DFT results

| formula | space group | system | functional | electron work function [eV] |
|---|---|---|---|---|
| Ni2Pd3PtSi3 (0 1 0) surface | Amm2, #38 | t_film = 5.3 Å | DFT (r2SCAN) | 4.64 |